DFT results

Within r2SCAN meta-GGA, chalcopyrite magnesium silicon arsenide is found to have a valence band edge slope dE_v/dT at 300 K with fixed lattice parameters of 0.18 meV/K, a ZPR_v at fixed lattice constants of 33 meV and a valence band edge shift at 300 K (fixed lattice) of 70 meV.